Simulation summary

When Mg2SnSiO6 [R3] is calculated with PBE+D3(BJ), the formation energy per atom is -2.45 eV atom⁻¹.
When Lu2NAs [P3m1] is calculated with SevenNet-l3i5 (machine-learned potential) (remark: doubtful: it relaxed to a cell whose proportions differ from the given one's by over 8%), the formation energy per atom is -1.18 eV atom⁻¹.
When ordered Zr0.5Hf0.5O2 [Cmmm] is calculated with DFT (PBEsol) (remark: doubtful: it includes the strain energy of another functional's geometry), the formation energy per atom is -3.60 eV atom⁻¹.
We ran PET-OMAD-S (machine-learned potential) on WSSe [P-3m1] (ordered P-3m1 structure with 15% unlike-atom pairs) (remark: doubtful: it includes the strain energy of another functional's geometry) and found that its formation energy per atom is -0.74 eV atom⁻¹.
When GaBP2 [P-4m2] is calculated with PET-OMAD-S (machine-learned potential), the formation energy per atom is -0.22 eV atom⁻¹.
We ran PET-OMAD-S+D3(BJ) (machine-learned potential) on TiSi3C4 [R3m] and found that its formation energy per atom is -0.18 eV atom⁻¹.
When Sr2HfGeO6 [Fm-3m] is calculated with revTPSS (remark: doubtful: it includes the strain energy of another functional's geometry), the formation energy per atom is -2.91 eV atom⁻¹.
We ran DFT (PBE) on ordered Sn0.5Si0.5Se2 [P2] and found that its formation energy per atom is -0.28 eV atom⁻¹.
When In2GaP2As [Imm2] is calculated with PET-MAD-S 1.6 (machine-learned potential), the formation energy per atom is -0.41 eV atom⁻¹.
When 21R-SiC is calculated with DFT (PBEsol), the formation energy per atom is -0.27 eV atom⁻¹. Measurements on SiC (3C, F-43m) find a formation enthalpy of -62.7 kJ/mol (298 K).
When NdAu2Sn2 [I4/mmm] is calculated with rSCAN, the formation energy per atom is -0.56 eV atom⁻¹.
When IrCo4Si10 [I4/mmm] is calculated with DFT (r2SCAN) (remark: doubtful: it includes the strain energy of another functional's geometry), the formation energy per atom is -0.43 eV atom⁻¹.
We ran DFT (PBEsol) on CrVSe4 [Imma] (remark: doubtful: it includes the strain energy of another functional's geometry) and found that its formation energy per atom is -0.51 eV atom⁻¹.
We ran WC on YInGa2O6 [R3] (remark: doubtful: it includes the strain energy of another functional's geometry) and found that its formation energy per atom is -2.22 eV atom⁻¹.
When In4S3Te3 [C2/m] is calculated with PBE+D3(BJ), the formation energy per atom is -0.37 eV atom⁻¹.
When PtAgCuNi [Pmmm] is calculated with DFT (r2SCAN) (remark: doubtful: it includes the strain energy of another functional's geometry), the formation energy per atom is 0.02 eV atom⁻¹.
When Co2RuPtSi8 [Pmm2] is calculated with AM05 (remark: doubtful: it includes the strain energy of another functional's geometry), the formation energy per atom is -0.52 eV atom⁻¹.
When TiTa [P-6m2] is calculated with DFT (r2SCAN) (remark: doubtful: it includes the strain energy of another functional's geometry), the formation energy per atom is 0.16 eV atom⁻¹.
We ran DFT (PBEsol) on SrAl2HfO6 [P4/mmm] (remark: doubtful: it includes the strain energy of another functional's geometry) and found that its formation energy per atom is -3.05 eV atom⁻¹.
When Zn2Cr2Ta2O9 [C2] is calculated with PBE+U, the formation energy per atom is -2.51 eV atom⁻¹.
When K2AgVSe4 [Fddd] is calculated with DFT (PBE), the formation energy per atom is -0.93 eV atom⁻¹.
When Ba3SrTaNbSe9 [P3m1] is calculated with DFT (PBE) (remark: doubtful: it includes the strain energy of another functional's geometry), the formation energy per atom is -1.31 eV atom⁻¹.
When BaLiTeF [P4/nmm] is calculated with DFT (r2SCAN) (remark: doubtful: it includes the strain energy of another functional's geometry), the formation energy per atom is -2.56 eV atom⁻¹.
We ran PBE+U on Gd11Pd4Zn9 [Cmmm] and found that its formation energy per atom is -0.48 eV atom⁻¹.